Calculated properties

With r2SCAN + Kubo-Greenwood on PBEsol geometries, we obtain for random vacancies on the Al sublattice of trigonal Al3 Pd2 (No. 164) (mean over directions with stationary atoms, defect-to-lattice-site ratio 6.0:100, or 10% of the aluminum positions) (remark: not checked against measurements) a ρ_res of 57.1 μΩ cm and a specific residual resistivity of the defects ρ0/c of 9.5 μΩ cm per % of sites. With LDA + Kubo-Greenwood on PBEsol geometries, we obtain for disorder due to antisite defects in tetragonal copper dialuminide (No. 140) (long-range order parameter S = 0.74, with 1 fully ordered and 0 fully disordered, static lattice, directionally averaged) (remark: not checked against measurements) a ρ_res of 14.7 μΩ cm. With PBEsol + Kubo-Greenwood, we obtain for randomly distributed C interstitials in hexagonal ruthenium (No. 194) (mean over directions with stationary atoms, 12.0 defects for every 100 sites of the host lattice) (remark: not checked against measurements) a ρ_res of 40.4 μΩ cm and a specific residual resistivity of the defects ρ0/c of 3.4 μΩ cm per % of sites. With r2SCAN + Kubo-Greenwood on PBEsol geometries, we obtain for Al randomly substituted for Ti in tetragonal titanium trialuminide (No. 139) (tetragonal D022, Ti-site defect fraction 25%, equivalent to 6.2 in every 100 lattice sites, static atoms, orientationally averaged) (remark: not checked against measurements) a ρ_res of 110 μΩ cm and a specific residual resistivity of the defects ρ0/c of 18 μΩ cm per % of sites. With r2SCAN + Kubo-Greenwood on PBEsol geometries, we obtain for random vacancies on the Al sublattice of tetragonal Al4 Ca1 (No. 139) (mean over directions with stationary atoms, defect-to-lattice-site ratio 6.0:100, or 8% of the aluminum positions) (remark: not checked against measurements; the lattice partly rebuilt itself on relaxing; a cell changed shape, which a film might not allow) a ρ_res of 72.5 μΩ cm and a specific residual resistivity of the defects ρ0/c of 12 μΩ cm per % of sites. Calculations on Ir randomly substituted for Al in cubic Al1 Ir1 (No. 221) (mean over directions with stationary atoms, defect-to-lattice-site ratio 6.1:100, or 12% of the aluminum positions) with r2SCAN + Kubo-Greenwood on PBEsol geometries (remark: not checked against measurements; spin-orbit coupling, which is left out, would probably raise it; a cell changed shape, which a film might not allow) yield a ρ_res of 211 μΩ cm and a specific residual resistivity of the defects ρ0/c of 34 μΩ cm per % of sites. With r2SCAN + Kubo-Greenwood on PBEsol geometries, we obtain for Zr randomly substituted for Al in tetragonal zirconium trialuminide (No. 139) (tetragonal D0_23, overall defect site fraction 2.9/100, or 4% on the aluminum sublattice, frozen lattice, mean over directions) (remark: not checked against measurements) a ρ_res of 96.5 μΩ cm and a specific residual resistivity of the defects ρ0/c of 33 μΩ cm per % of sites. With PBEsol + Kubo-Greenwood, we obtain for random vacancies on the Al sublattice of monoclinic Al1 Cu1 (No. 12) (mean over directions with stationary atoms, defect-to-lattice-site ratio 3.0:100, or 6% of the aluminum positions) (remark: not checked against measurements) a ρ_res of 22.6 μΩ cm and a specific residual resistivity of the defects ρ0/c of 7.5 μΩ cm per % of sites.